Simulation summary

When Co7Ag [Fm-3m] is calculated with MACE-MPA-0 (machine-learned potential), the polycrystalline longitudinal elastic wave velocity v_l is 5.719 km s⁻¹, the S-wave velocity of the polycrystalline material is 3.103 km s⁻¹ and the Θ_D (elastic) is 452.2 K.